Calculated properties

Crystal & Space group & Case & Theory & Remark & Result \\
\hline
ordered Hf$_{0.75}$Zr$_{0.25}$Se$_{0.25}$Te$_{1.75}$ & - & Bi at the Hf position (site 1 of 3) in a sheet, 1 in 12 & HSE06 & - & calculated maximum gap around the Fermi energy 0.418 eV; calculated HOMO-LUMO gap 0.000 eV \\
tetragonal CrLi$_{2}$F$_{6}$ & P4$_{2}$/mnm & Pd at the Li position, 1 in 8 & PBE0 & doubtful & calculated maximum gap around the Fermi energy 2.203 eV \\
monoclinic Bi$_{2}$SrO$_{4}$ & C2/m & - & LDA & - & calculated maximum gap around the Fermi energy 2.645 eV; calculated HOMO-LUMO gap 2.645 eV \\
monoclinic BeP$_{2}$ & C2/c & Ir at the P position (site 1 of 5), 1 in 16 & evGW0@r2SCAN & - & calculated maximum gap around the Fermi energy 1.309 eV; calculated HOMO-LUMO gap 1.309 eV \\
beta-KP$_{2}$BiSe$_{6}$ & - & neutral Se on the Bi site, 40-atom cell & HSEsol & - & calculated maximum gap around the Fermi energy 1.284 eV; calculated HOMO-LUMO gap 0.973 eV; total magnetic moment per cell 1 μ_B; maximum site-projected spin moment 0.291 μ_B \\
orthorhombic PtCs$_{2}$Cl$_{2}$Br$_{2}$ & Pmm2 & O at the Br position, 1 in 8 & HSE03 & - & calculated maximum gap around the Fermi energy 2.100 eV; calculated HOMO-LUMO gap 2.100 eV; total magnetic moment per cell 1 μ_B; maximum site-projected spin moment 0.546 μ_B \\
monoclinic Co$_{3}$Se$_{4}$O$_{10}$Cl$_{2}$ & C2/m & neutral interstitial H, 38-atom cell & PBE0 & - & calculated maximum gap around the Fermi energy 3.177 eV; calculated HOMO-LUMO gap 3.177 eV; total magnetic moment per cell 17 μ_B; maximum site-projected spin moment 2.687 μ_B \\
tetragonal ordered CsCaP$_{0.5}$As$_{0.5}$ & P4mm & - & HSE06 & - & calculated maximum gap around the Fermi energy 2.328 eV; calculated HOMO-LUMO gap 2.328 eV \\